HSEsol gives a (100)-oriented SnSi₂Ge₃ surface (C2/m) (film thickness: 17.2 Å, termination: H) an electron affinity χ of 3.6 eV.

SCAN gives the (11-20) surface of Pb2SnSeTe2 (P3m1) (8.9 Å film) (remark: doubtful: it includes the strain energy of another functional's geometry) a surface energy γ of 0.3 J/m².

HLE17 predicts that a substitutional Cd impurity at the Sn site in columbite-type SnO₂ (1/8 substitution) has a net magnetic moment of the simulation cell (spin only) of 2 μ_B and a maximum atom-resolved spin moment of 0.297 μ_B.

PBEsol gives the (110) surface of MgAg2TeSe4 (Imma) (11.1 Å film) a surface energy γ of 0.3 J/m².

HISS gives a neutral Si-site vacancy in IrCa₂Si (R3m) (periodic cell with 28 atoms) a DOS within ~0.4 eV of EF of 0.507 states/eV per atom.

PBEsol predicts that a substitutional Ge impurity at the Pd site in L12 Pd₃V (1/24 substitution) (remark: doubtful) has a DOS within ~0.4 eV of EF of 0.994 states/eV per atom and a net magnetic moment of the simulation cell (spin only) of 12.81 μ_B.

HSE06 gives AgInSeTe (Cc) a theoretical Eg (direct) of 0.972 eV.

r2SCAN+rVV10 predicts that a nanosheet of Pt₃MnO₈ has a maximum atom-resolved spin moment of 2.768 μ_B.

LDA gives a neutral Sb-on-Ga antisite defect (site 6 of 6) in ordered Ga₁.₅Al₀.₅NSb (P1) (periodic cell with 32 atoms) a DOS within ~0.4 eV of EF of 0.222 states/eV per atom.

rVV10 predicts that a neutral Cu vacancy (11-fold site) in TiCu2Al3 (Pm) (24-atom cell, from the pure elements) (remark: doubtful: it includes the strain energy of another functional's geometry) has a formation energy of 1.4 eV.

r2SCAN predicts that Ga₂Ag₄Mg₂OF₁₃ (Pm) (far configuration) has a lattice parameter along the a axis of 7.368 Å, a b of 7.344 Å, a c-axis length of 10.20 Å and a d_min(O–O) of 3.241 Å.

r2SCAN+D3(BJ) predicts that a nanosheet of ScBr₃ (R3̄) (3-layer stack) has a cleaving energy of 0.2 J/m².

PBEsol predicts that Mg2Cd3S3Se2 (Imm2) has an atomic volume of 25 Å³ per atom.

PBEsol gives a (100)-oriented CeYbSe₃ surface (Cmcm) (6.0 Å thin film) a surface energy γ of 0.9 J/m².

r2SCAN gives CuCoY₄S₂ (Pm) a DOS within ~0.4 eV of EF of 0.643 states/eV per atom and a mixing energy relative to Y₂CuS and Y₂CoS in the Cmcm structure of 40.80 meV/atom.

HSE06 predicts that W₃Nb₅ (Cmmm) has a DOS within ~0.4 eV of EF of 0.775 states/eV per atom and a maximum zone-centre phonon frequency ω_max of the modelled cell of 262.9 cm⁻¹.